Co3Pt2Ni4, (100) film, about 11 Å thick (on the ordered crystal's own axes), with Ru for the outermost Ni; hybrid DFT (HSE06); calculated energy band gap 0.00 eV
Ti3Cu2O in P4132, (001) surface, 8.3 Å film; hybrid DFT (HSE06); calculated energy band gap 0.00 eV
SrVAlS4 in P4/nbm; hybrid DFT (HSE06); calculated energy band gap 2.36 eV
Pt3Si in C2/m, no. 12; r2SCAN+SOC; calculated energy band gap 0.00 eV
(010) Ca2PdCuAl4 surface in Amm2, no. 38, 8.3 Å thick; HISS; calculated energy band gap 0.00 eV
(10-10) CoPtCu4 surface in P-3m1, no. 164, 13.5 Å thick; DFT (r2SCAN); calculated energy band gap 0.00 eV
(11-20) CsPtF6 surface in R-3m, no. 166, 12.0 Å thick; hybrid DFT (HSE06); calculated energy band gap 0.00 eV
(11-20) In2CoNiSb2 surface in R3m, no. 160, 8.7 Å thick; hybrid DFT (HSE06); calculated energy band gap 0.00 eV
(10-11) Li2SrAg2P2 surface in R-3m, no. 166, 11.0 Å thick; hybrid DFT (HSE06); calculated energy band gap 0.88 eV
Al2PAs in P-6m2, (11-20) surface, 9.1 Å film; hybrid DFT (HSE06); calculated energy band gap 1.67 eV
BaMgBiH in P4/nmm, no. 129; DFT (LDA); calculated energy band gap 0.55 eV
Zr4PtAg in P4/mmm, no. 123; DFT (PBEsol); calculated energy band gap 0.00 eV